DFT results

Task: estimate the r²SCAN result for Ti2GaSi (P4/mbm).
Answer: theoretical density 5.21 g/cm³, energy relative to the most stable decomposition products 14 meV/atom, atomization energy per atom 4.89 eV atom⁻¹ and total DOS at the Fermi energy 0.55 per eV per atom

Q: What does r2SCAN+U+rVV10 give for FeTaO4 (P21/c)?
A: The theoretical density is 7.01 g/cm³ and the energy relative to the most stable decomposition products is 109 meV/atom.

Q: What does r²SCAN give for ThNi2Ir3 (P6/mmm)?
A: The theoretical density is 16.01 g/cm³, the energy relative to the most stable decomposition products is -33 meV/atom, the atomization energy per atom is 6.68 eV atom⁻¹ and the total DOS at the Fermi energy is 0.67 per eV per atom.

Q: What does r²SCAN give for BaScF (I4/mmm)?
A: The theoretical density is 3.63 g/cm³, the energy relative to the most stable decomposition products is 311 meV/atom, the atomization energy per atom is 4.10 eV atom⁻¹ and the total DOS at the Fermi energy is 0.55 per eV per atom.

Q: What does r²SCAN give for WNi3Cu2 (C2/m)?
A: The theoretical density is 11.65 g/cm³, the energy relative to the most stable decomposition products is 14 meV/atom, the atomization energy per atom is 4.98 eV atom⁻¹ and the total DOS at the Fermi energy is 0.40 per eV per atom.

Q: What does r²SCAN give for Ti7Ge (Pnma)?
A: The theoretical density is 4.99 g/cm³, the energy relative to the most stable decomposition products is 19 meV/atom, the atomization energy per atom is 4.82 eV atom⁻¹ and the total DOS at the Fermi energy is 0.79 per eV per atom.

Task: estimate the r²SCAN result for SrZnSn5 (P1).
Answer: theoretical density 5.51 g/cm³, energy relative to the most stable decomposition products 45 meV/atom and atomization energy per atom 3.02 eV atom⁻¹

Task: estimate the r²SCAN result for Sc3V3CH (Cm).
Answer: theoretical density 4.12 g/cm³, atomization energy per atom 4.62 eV atom⁻¹ and total DOS at the Fermi energy 0.263 per eV per atom

Q: What does r2SCAN+rVV10 give for TaNbGe2As6 (C2/m)?
A: The theoretical density is 7.18 g/cm³, the energy relative to the most stable decomposition products is 69 meV/atom, the atomization energy per atom is 4.47 eV atom⁻¹ and the total DOS at the Fermi energy is 0.11 per eV per atom.

Task: estimate the r²SCAN result for Be3N2 (R-3m).
Answer: theoretical density 2.32 g/cm³, energy relative to the most stable decomposition products 175 meV/atom and atomization energy per atom 5.24 eV atom⁻¹
When Be3N2 (Ia-3) is measured, the density is 2.71 g/cm³ (printed as specific gravity).

Q: What does r2SCAN+U give for Ni2ZrO5 (P21/c)?
A: The theoretical density is 5.73 g/cm³, the energy relative to the most stable decomposition products is 141 meV/atom and the total DOS at the Fermi energy is 0.08 per eV per atom.

Task: estimate the r2SCAN+rVV10 result for Pd5Te4 (C2).
Answer: theoretical density 8.43 g/cm³, energy relative to the most stable decomposition products 66 meV/atom, atomization energy per atom 3.90 eV atom⁻¹ and total DOS at the Fermi energy 0.43 per eV per atom